Simulation summary

## CsBC2F8 (space group P21/m), (010)-oriented surface
r2SCAN results
γ_surf: 0.1 J m⁻²

## chalcopyrite MgSiN2, (102)-oriented surface
r2SCAN results
γ_surf: 2.4 J m⁻²

## TcIn32Hg7Se24 (space group P1), (10-1)-oriented surface
r2SCAN+rVV10 results
remark: perhaps lowered by a distortion
γ_surf: 0.4 J m⁻²

## Mo3Zn3N (space group Fd-3m), (211) surface
r2SCAN results
γ_surf: 2.2 J m⁻²

## ZnMgCa (space group Amm2), (001)-oriented surface
r2SCAN results
γ_surf: 0.7 J m⁻²

## V4Ta11 (space group P42/mnm), (310)-oriented surface
r2SCAN results
γ_surf: 2.8 J m⁻²

## LaVO4 (space group P21/c), (100) surface
r2SCAN results
γ_surf: 0.6 J m⁻²

## Ca2Rh3Zn (space group R-3m), (01-12) surface
r2SCAN results
γ_surf: 1.4 J m⁻²

## SnIn2ZnP4 (space group I-42m), (102)-oriented surface
r2SCAN results
γ_surf: 0.8 J m⁻²

## Al2GaTi3 (space group P-3m1), (11-20)-oriented surface
r2SCAN results
remark: perhaps lowered by a distortion
γ_surf: 1.5 J m⁻²

## Zr3As (space group P42/n), (001) surface
r2SCAN+rVV10 results
γ_surf: 2.0 J m⁻²

## OsHf5Sb2 (space group I4/mcm), (310)-oriented surface
r2SCAN results
γ_surf: 1.4 J m⁻²

## OsAc2O6 (space group P21/c), (10-2)-oriented surface
r2SCAN+rVV10 results
γ_surf: 0.8 J m⁻²

## TlZr2N MAX phase, (20-21)-oriented surface
r2SCAN results
γ_surf: 1.5 J m⁻²

## BiBa4S2 (space group Cmcm), (011)-oriented surface
r2SCAN+rVV10 results
γ_surf: 0.5 J m⁻²

## Mn4Fe3Al2 (space group P-1), (1-10) surface
r2SCAN results
γ_surf: 2.0 J m⁻²

## Ni21Er2B6 (space group Fm-3m), (111)-oriented surface
r2SCAN results
γ_surf: 2.2 J m⁻²

## PbPd6Li (space group P63/mmc), (10-11)-oriented surface
r2SCAN results
γ_surf: 1.2 J m⁻²

## UV2O6 (space group P-31m), (10-11) surface
r2SCAN results
γ_surf: 1.0 J m⁻²

## Al3Ni2La5 (space group Cmcm), (010)-oriented surface, non-spin-polarized
r2SCAN results
γ_surf: 0.9 J m⁻²

## Ta2As4O15 (space group P21), (111)-oriented surface
r2SCAN results
remark: may be polar
γ_surf: 0.7 J m⁻²

## Tl3SbS3 (space group R3m), (11-23) surface
r2SCAN results
γ_surf: 0.2 J m⁻²

## Ba2HgO3 (space group R-3m), (10-14) surface
r2SCAN results
γ_surf: 0.3 J m⁻²

## Ga2BiS4 (space group P4/nnc), (100)-oriented surface
r2SCAN results
γ_surf: 0.3 J m⁻²